Relaxed structures from a DFT study of interstitial Na at the Zn core of the 30° Shockley partial in ZnTe (F-43m)

They can include metastable forms and reference structures, such as a clean host or a free molecule. Learned potentials proposed many of the starting structures, and made any amorphous part.

The defect in the dipole's cell (NaTe288Zn288, charge +1), relaxed in r2SCAN:
577
Lattice="23.1802 -21.2111 1.0321 21.8721 21.2111 -1.1864 0 0 17.2967" pbc="T T T"
Te 11.877 10.104 -0.564
Zn 14.381 10.981 -0.452
Zn 29.391 11.084 -0.524
Te 29.391 13.701 -0.491
Te 16.926 6.586 -0.388
Zn 26.919 7.549 -0.395
Te 19.407 10.128 -0.381
Te 26.906 10.175 -0.425
Zn 21.901 11.024 -0.374
Te 14.412 13.654 -0.445
Te 21.918 13.669 -0.353
Zn 16.925 14.529 -0.367
Zn 24.415 14.575 -0.382
Te 24.451 6.628 -0.343
Zn 19.416 7.477 -0.348
Te 24.455 17.214 -0.311
Zn 19.503 18.09 -0.267
Te 22.046 3.082 -0.237
Zn 24.502 3.994 -0.248
Te 27.242 -0.455 -0.057
Zn 22.225 0.442 -0.066
Zn 14.73 0.342 0.004
Zn 29.66 0.519 -0.046
Te 24.941 -3.979 0.125
Zn 19.898 -3.096 0.111
Te 17.429 -3.983 0.172
Zn 27.429 -3.114 0.157
Te 30.057 -7.501 0.291
Te 32.588 -3.93 0.289
Te 15.011 -7.512 0.352
Zn 32.567 -6.632 0.379
Zn 12.472 -3.079 0.351
Zn 10.018 -6.623 0.589
Te 10 -4.022 0.642
Zn 35.128 -3.143 0.648
Te 40.162 -4.021 0.739
Zn 5.088 -3.086 0.809
Te 35.36 -0.451 0.938
Te 42.817 -0.462 0.899
Te 5.175 -0.44 0.929
Zn 2.731 0.458 1.028
Zn 40.364 0.454 0.954
Te 40.553 3.096 1.177
Zn 5.517 3.968 1.278
Zn 35.7 4.108 1.331
Te 35.681 6.714 1.403
Zn 33.177 0.738 1.545
Zn 8.107 7.454 1.486
Te 10.688 2.97 1.566
Te 33.186 3.294 1.603
Zn 30.657 7.602 1.613
Te 30.653 10.213 1.621
Zn 13.168 3.895 1.721
Te 13.151 6.569 1.675
Te 15.647 10.117 1.722
Zn 25.648 11.055 1.744
Zn 28.153 14.591 1.687
Zn 28.219 4.04 1.838
Te 20.697 6.61 1.823
Te 28.194 6.662 1.753
Zn 15.647 7.452 1.76
Zn 23.176 7.51 1.814
Te 23.161 10.149 1.786
Zn 18.146 11.001 1.777
Te 18.171 13.657 1.796
Te 25.657 13.688 1.768
Zn 20.675 14.549 1.815
Te 18.282 3.072 1.881
Te 25.784 3.091 1.91
Zn 20.754 3.965 1.906
Te 20.725 17.199 1.886
Zn 23.234 18.11 1.864
Zn 11.165 0.299 1.978
Te 23.503 -0.454 2.106
Te 30.976 -0.448 2.108
Zn 18.493 0.431 2.098
Zn 25.955 0.454 2.079
Te 16.051 -0.472 2.169
Te 26.152 -18.104 2.282
Zn 21.191 -17.21 2.309
Te 21.176 -3.979 2.28
Te 28.734 -3.977 2.341
Zn 16.167 -3.106 2.338
Zn 23.653 -3.101 2.268
Te 21.253 -14.565 2.388
Te 28.753 -14.581 2.406
Zn 23.763 -13.684 2.373
Te 23.777 -11.031 2.398
Zn 26.283 -10.165 2.419
Zn 18.788 -10.137 2.432
Te 18.754 -7.502 2.411
Te 26.271 -7.503 2.385
Zn 28.775 -6.653 2.438
Zn 21.241 -6.624 2.365
Zn 31.24 -3.136 2.393
Zn 16.316 -13.641 2.474
Te 31.301 -11.077 2.509
Te 16.293 -11.017 2.51
Zn 13.759 -6.641 2.529
Te 13.717 -4.027 2.482
Zn 33.809 -10.212 2.613
Te 33.827 -7.524 2.56
Zn 11.284 -10.134 2.678
Te 11.27 -7.522 2.723
Zn 36.344 -6.681 2.743
Te 36.396 -4.004 2.81
Zn 8.805 -3.097 2.847
Te 6.302 -3.995 2.946
Zn 38.934 -3.132 2.906
Te 8.857 -0.475 3.085
Te 39.094 -0.468 3.098
Zn 6.436 0.48 3.084
Zn 36.674 0.509 3.12
Zn 44.07 0.454 3.076
Te 1.473 -0.448 3.176
Te 6.775 3.108 3.444
Zn 39.36 4.019 3.353
Te 36.85 3.128 3.465
Zn 9.366 3.913 3.64
Zn 34.435 7.592 3.587
Te 9.352 6.584 3.673
Zn 31.891 4.144 3.778
Te 31.928 6.741 3.757
Zn 11.871 7.429 3.82
Te 11.88 10.115 3.766
Zn 29.391 11.084 3.796
Te 29.391 13.701 3.834
Te 14.507 3.049 3.939
Te 16.931 6.596 3.94
Zn 26.921 7.544 3.913
Te 19.408 10.132 3.944
Te 26.908 10.172 3.896
Zn 14.385 10.986 3.876
Zn 21.902 11.026 3.95
Te 14.413 13.658 3.881
Zn 24.416 14.576 3.939
Te 29.493 3.134 3.999
Zn 16.988 3.941 4.024
Zn 24.502 3.994 4.049
Te 24.452 6.629 3.976
Zn 19.42 7.482 3.977
Te 21.918 13.67 3.971
Zn 16.926 14.531 3.959
Te 24.455 17.215 4.009
Te 22.046 3.083 4.083
Zn 19.503 18.091 4.059
Zn 22.226 0.443 4.244
Zn 29.654 0.517 4.202
Te 12.352 -0.499 4.307
Te 19.774 -0.456 4.271
Te 27.237 -0.458 4.257
Zn 14.783 0.423 4.318
Te 24.938 -3.98 4.446
Zn 19.903 -3.098 4.433
Te 22.403 -18.11 4.461
Zn 24.926 -17.218 4.452
Te 24.998 -14.565 4.532
Te 22.503 -7.503 4.531
Zn 24.997 -6.638 4.535
Te 17.438 -3.991 4.499
Zn 27.426 -3.116 4.47
Te 17.524 -14.558 4.622
Zn 20.028 -13.671 4.559
Zn 27.52 -13.704 4.57
Te 20.028 -11.029 4.588
Te 27.539 -11.039 4.587
Zn 22.527 -10.153 4.559
Te 30.059 -7.513 4.614
Zn 17.496 -6.624 4.577
Te 32.591 -3.939 4.596
Zn 12.455 -3.105 4.634
Zn 30.057 -10.197 4.665
Zn 15.044 -10.141 4.686
Te 15.016 -7.521 4.68
Zn 32.568 -6.639 4.697
Te 12.542 -11.006 4.821
Zn 10.022 -6.639 4.907
Te 10.002 -4.03 4.979
Zn 35.129 -3.153 4.97
Te 40.162 -4.02 5.065
Zn 5.089 -3.087 5.127
Te 42.814 -0.462 5.227
Te 5.183 -0.442 5.237
Te 35.38 -0.458 5.261
Zn 2.738 0.46 5.345
Zn 40.359 0.453 5.28
Zn 10.043 0.299 5.409
Te 40.55 3.095 5.5
Zn 5.532 3.964 5.618
Zn 35.702 4.108 5.654
Te 35.681 6.714 5.726
Zn 33.209 0.749 5.842
Te 10.586 2.963 5.809
Zn 8.116 7.437 5.845
Te 33.183 3.299 5.925
Zn 30.659 7.603 5.931
Te 30.654 10.214 5.944
Te 13.126 6.517 6.002
Te 15.638 10.1 6.047
Zn 28.144 14.586 6.011
Zn 13.132 3.812 6.055
Zn 28.211 4.042 6.135
Te 20.7 6.611 6.147
Te 28.195 6.663 6.073
Zn 15.622 7.428 6.086
Zn 23.178 7.507 6.134
Te 23.161 10.146 6.109
Zn 18.139 10.992 6.102
Zn 25.645 11.054 6.06
Te 18.169 13.651 6.12
Te 25.651 13.684 6.09
Zn 20.674 14.547 6.139
Te 18.292 3.073 6.21
Te 25.779 3.095 6.225
Zn 20.763 3.967 6.227
Te 20.727 17.197 6.21
Zn 23.238 18.108 6.188
Te 31.017 -0.496 6.334
Te 23.496 -0.457 6.426
Zn 18.491 0.43 6.406
Zn 25.938 0.464 6.366
Te 16.051 -0.467 6.483
Te 26.161 -18.104 6.607
Zn 21.188 -17.21 6.632
Te 21.175 -3.981 6.606
Zn 16.154 -3.105 6.647
Zn 23.652 -3.107 6.589
Te 21.252 -14.566 6.711
Te 28.759 -14.584 6.737
Zn 23.761 -13.684 6.696
Te 23.776 -11.032 6.72
Zn 26.281 -10.168 6.741
Te 18.754 -7.503 6.739
Te 26.27 -7.506 6.706
Zn 21.241 -6.627 6.69
Te 28.735 -3.984 6.658
Zn 31.254 -3.19 6.716
Zn 16.317 -13.642 6.799
Te 31.303 -11.087 6.845
Te 16.294 -11.019 6.836
Zn 18.789 -10.139 6.757
Zn 28.775 -6.661 6.756
Zn 13.756 -6.626 6.842
Te 13.702 -4.013 6.797
Zn 33.805 -10.205 6.941
Te 33.822 -7.517 6.889
Zn 11.285 -10.129 7.001
Te 11.269 -7.516 7.05
Zn 36.342 -6.681 7.069
Te 36.393 -4.004 7.137
Zn 8.766 -3.062 7.151
Zn 38.932 -3.133 7.231
Te 6.285 -4.005 7.27
Te 39.092 -0.468 7.428
Zn 6.475 0.39 7.406
Zn 44.077 0.453 7.398
Te 8.869 -0.51 7.545
Te 1.483 -0.449 7.497
Zn 36.672 0.508 7.452
Zn 39.363 4.018 7.677
Te 6.76 3.054 7.781
Te 36.851 3.127 7.788
Zn 34.439 7.591 7.909
Zn 9.352 3.781 7.985
Te 9.361 6.505 8.015
Zn 31.908 4.143 8.111
Te 31.928 6.74 8.079
Zn 11.859 7.418 8.137
Te 11.876 10.105 8.086
Zn 29.394 11.087 8.118
Zn 26.91 7.561 8.214
Te 26.906 10.183 8.216
Zn 14.381 10.981 8.197
Te 14.412 13.654 8.204
Te 29.392 13.703 8.156
Te 14.492 3.008 8.267
Te 29.493 3.13 8.317
Zn 16.962 3.928 8.339
Te 16.927 6.586 8.261
Te 24.452 6.627 8.303
Zn 19.415 7.477 8.299
Te 19.408 10.128 8.268
Zn 21.901 11.023 8.273
Te 21.918 13.668 8.296
Zn 16.925 14.529 8.281
Zn 24.416 14.574 8.264
Te 24.456 17.213 8.336
Zn 29.732 0.443 8.359
Te 22.05 3.086 8.411
Zn 24.507 3.994 8.364
Zn 19.503 18.09 8.382
Te 12.336 -0.551 8.502
Zn 22.194 0.449 8.541
Te 19.75 -0.458 8.593
Te 27.225 -0.487 8.551
Zn 14.731 0.342 8.649
Te 22.403 -18.11 8.784
Zn 24.926 -17.218 8.772
Te 17.425 -3.985 8.819
Te 24.938 -3.987 8.769
Zn 27.437 -3.16 8.803
Zn 19.894 -3.102 8.754
Te 17.525 -14.56 8.947
Te 24.995 -14.565 8.854
Zn 20.029 -13.673 8.883
Zn 27.514 -13.698 8.891
Te 20.029 -11.032 8.913
Te 27.537 -11.034 8.91
Zn 22.528 -10.156 8.883
Te 22.504 -7.507 8.856
Te 30.058 -7.502 8.938
Zn 17.49 -6.62 8.901
Zn 24.999 -6.647 8.859
Te 32.586 -3.923 8.936
Zn 30.052 -10.183 8.985
Zn 15.043 -10.136 9.008
Te 15.01 -7.514 8.999
Zn 32.567 -6.629 9.028
Zn 12.472 -3.079 8.998
Te 12.542 -11.007 9.143
Zn 10.019 -6.622 9.236
Te 10 -4.021 9.29
Zn 35.131 -3.145 9.295
Te 40.162 -4.021 9.389
Zn 5.088 -3.086 9.457
Te 42.817 -0.462 9.548
Te 35.361 -0.452 9.588
Te 5.175 -0.44 9.577
Zn 40.364 0.453 9.603
Zn 2.731 0.458 9.677
Te 40.552 3.096 9.824
Zn 5.517 3.968 9.926
Zn 35.711 4.11 9.977
Te 35.68 6.714 10.051
Zn 8.107 7.455 10.135
Zn 33.178 0.737 10.175
Te 10.688 2.97 10.214
Te 33.192 3.293 10.249
Te 13.151 6.569 10.324
Zn 30.692 7.621 10.258
Te 30.658 10.227 10.268
Zn 28.154 14.592 10.334
Zn 13.168 3.894 10.37
Te 28.194 6.751 10.401
Zn 15.648 7.452 10.408
Te 15.647 10.117 10.371
Te 23.162 10.147 10.434
Zn 18.147 11.001 10.426
Zn 25.647 11.057 10.39
Te 18.171 13.657 10.444
Te 25.657 13.689 10.416
Te 18.284 3.072 10.53
Zn 28.217 4.191 10.496
Te 20.697 6.61 10.472
Zn 23.176 7.509 10.462
Zn 20.676 14.549 10.463
Te 20.726 17.198 10.534
Zn 23.235 18.109 10.512
Zn 11.166 0.299 10.627
Te 25.783 3.086 10.562
Zn 20.754 3.966 10.555
Zn 18.49 0.432 10.747
Zn 25.784 0.372 10.714
Na 28.407 1.349 10.668
Te 16.048 -0.472 10.818
Te 23.396 -0.5 10.753
Te 30.972 -0.441 10.76
Te 26.152 -18.104 10.931
Te 21.161 -3.995 10.929
Zn 23.645 -3.153 10.92
Zn 21.19 -17.21 10.957
Te 21.253 -14.566 11.037
Zn 23.763 -13.685 11.022
Te 23.777 -11.032 11.046
Te 26.271 -7.504 11.034
Zn 21.235 -6.639 11.014
Te 28.738 -3.982 10.993
Zn 16.167 -3.106 10.986
Zn 31.244 -3.146 11.049
Te 28.754 -14.58 11.054
Zn 16.317 -13.642 11.122
Zn 26.283 -10.167 11.068
Zn 18.787 -10.143 11.08
Te 18.749 -7.508 11.06
Zn 28.777 -6.665 11.088
Te 13.717 -4.026 11.13
Te 31.301 -11.075 11.158
Te 16.291 -11.019 11.158
Te 33.824 -7.517 11.212
Zn 13.761 -6.639 11.177
Zn 33.808 -10.208 11.263
Zn 11.292 -10.127 11.326
Te 11.271 -7.517 11.371
Zn 36.344 -6.681 11.392
Te 36.394 -4.003 11.46
Zn 8.806 -3.097 11.495
Te 6.303 -3.994 11.594
Zn 38.934 -3.132 11.555
Te 8.858 -0.475 11.733
Te 39.093 -0.467 11.748
Zn 6.437 0.48 11.732
Zn 44.07 0.454 11.725
Te 1.473 -0.449 11.824
Zn 36.673 0.511 11.771
Zn 39.363 4.02 12.001
Te 6.776 3.108 12.092
Te 36.852 3.129 12.113
Zn 34.445 7.597 12.238
Zn 9.366 3.913 12.289
Te 9.353 6.585 12.321
Zn 31.945 4.161 12.431
Te 31.935 6.754 12.411
Te 11.88 10.116 12.413
Zn 29.394 11.088 12.449
Zn 11.872 7.43 12.467
Te 26.905 10.185 12.55
Zn 14.385 10.987 12.524
Te 14.413 13.658 12.529
Te 29.391 13.705 12.483
Te 14.508 3.048 12.588
Te 16.931 6.595 12.588
Te 24.451 6.624 12.626
Zn 19.42 7.482 12.627
Zn 26.907 7.564 12.596
Te 19.409 10.131 12.592
Zn 21.903 11.025 12.599
Te 21.919 13.67 12.619
Zn 16.926 14.531 12.607
Zn 24.416 14.575 12.589
Te 22.047 3.082 12.732
Te 29.529 3.178 12.715
Zn 16.989 3.941 12.674
Zn 24.503 3.991 12.734
Te 24.456 17.214 12.657
Zn 19.503 18.091 12.707
Te 19.76 -0.459 12.927
Te 27.246 -0.454 12.93
Zn 22.204 0.448 12.935
Te 12.353 -0.498 12.956
Zn 14.784 0.422 12.97
Te 22.403 -18.109 13.11
Zn 24.926 -17.217 13.1
Te 17.435 -3.992 13.149
Te 24.943 -3.977 13.101
Zn 19.901 -3.103 13.087
Zn 27.438 -3.133 13.128
Zn 29.752 0.48 13.063
Te 24.998 -14.564 13.18
Zn 20.029 -13.671 13.207
Zn 27.52 -13.703 13.219
Te 20.029 -11.029 13.237
Te 27.539 -11.037 13.236
Zn 22.528 -10.152 13.208
Te 22.505 -7.502 13.181
Zn 17.495 -6.625 13.227
Zn 25 -6.639 13.186
Te 17.524 -14.557 13.271
Zn 30.057 -10.195 13.315
Zn 15.047 -10.14 13.335
Te 15.016 -7.52 13.329
Te 30.06 -7.509 13.267
Zn 32.567 -6.629 13.349
Te 32.585 -3.922 13.255
Zn 12.456 -3.104 13.283
Te 12.545 -11.002 13.47
Zn 10.023 -6.637 13.557
Te 10.002 -4.029 13.628
Zn 35.13 -3.147 13.619
Te 40.162 -4.02 13.714
Zn 5.09 -3.087 13.775
Te 35.374 -0.454 13.909
Te 42.814 -0.462 13.875
Te 5.183 -0.442 13.885
Zn 40.36 0.454 13.928
Zn 2.738 0.46 13.993
Zn 10.043 0.299 14.058
Te 40.551 3.096 14.149
Zn 5.533 3.964 14.266
Zn 35.712 4.111 14.306
Te 35.684 6.716 14.378
Zn 33.21 0.749 14.527
Te 10.586 2.962 14.457
Zn 8.116 7.437 14.493
Te 33.196 3.302 14.584
Te 13.126 6.516 14.649
Zn 30.66 7.607 14.592
Te 30.654 10.217 14.594
Zn 13.132 3.812 14.703
Te 28.193 6.674 14.734
Zn 15.622 7.428 14.734
Te 15.639 10.1 14.694
Zn 25.644 11.056 14.722
Te 25.651 13.685 14.742
Zn 28.144 14.586 14.663
Te 20.7 6.61 14.796
Zn 23.178 7.506 14.791
Te 23.161 10.145 14.758
Zn 18.139 10.992 14.751
Te 18.169 13.651 14.768
Zn 20.674 14.547 14.787
Zn 23.238 18.108 14.836
Te 18.292 3.072 14.859
Te 25.778 3.094 14.893
Zn 20.762 3.966 14.885
Zn 28.199 4.058 14.862
Te 20.728 17.197 14.858
Te 16.052 -0.466 15.136
Te 23.504 -0.454 15.085
Zn 18.493 0.43 15.072
Zn 25.951 0.463 15.08
Zn 23.653 -3.104 15.249
Te 31.03 -0.455 15.164
Te 26.161 -18.104 15.255
Zn 21.188 -17.209 15.281
Zn 23.761 -13.683 15.345
Zn 21.242 -6.625 15.34
Te 21.177 -3.979 15.257
Te 28.737 -3.973 15.317
Zn 16.155 -3.105 15.299
Te 21.252 -14.565 15.36
Te 28.759 -14.584 15.386
Zn 16.32 -13.64 15.449
Te 23.777 -11.03 15.37
Zn 26.283 -10.164 15.39
Zn 18.79 -10.137 15.406
Te 18.756 -7.501 15.387
Te 26.272 -7.502 15.357
Zn 28.776 -6.652 15.408
Te 13.702 -4.012 15.446
Zn 31.252 -3.164 15.377
Te 31.304 -11.086 15.494
Te 16.296 -11.017 15.486
Te 33.822 -7.516 15.535
Zn 13.757 -6.625 15.492
Zn 33.806 -10.204 15.588
Zn 11.286 -10.127 15.651
Te 11.27 -7.515 15.699
Zn 36.342 -6.679 15.717
Te 36.392 -4.002 15.785
Zn 8.766 -3.062 15.8
Te 6.285 -4.005 15.919
Zn 38.932 -3.132 15.879
Zn 44.077 0.453 16.047
Te 39.092 -0.468 16.074
Te 1.483 -0.449 16.145
Zn 6.475 0.39 16.054
Zn 36.672 0.509 16.101
Te 8.869 -0.509 16.194
Zn 39.364 4.019 16.327
Te 6.76 3.054 16.429
Te 36.854 3.128 16.441
Zn 9.352 3.781 16.634
Zn 34.437 7.593 16.561
Te 9.361 6.504 16.662
Te 31.929 6.744 16.733
Zn 31.893 4.147 16.763
Zn 11.86 7.417 16.784
Te 14.491 3.008 16.916
Te 29.495 3.135 16.986
Zn 16.962 3.928 16.989
Te 12.336 -0.551 17.151
Te 19.769 -0.454 17.248
Te 22.403 -18.11 17.432
Zn 24.926 -17.218 17.42
Te 24.996 -14.564 17.502
Zn 20.03 -13.671 17.532
Zn 27.514 -13.698 17.54
Zn 22.529 -10.152 17.532
Te 22.506 -7.503 17.505
Zn 24.999 -6.637 17.51
Te 17.526 -14.559 17.596
Te 20.03 -11.029 17.562
Te 27.537 -11.033 17.558
Zn 30.052 -10.181 17.633
Zn 17.492 -6.617 17.55
Zn 15.043 -10.134 17.657
Te 12.543 -11.005 17.792
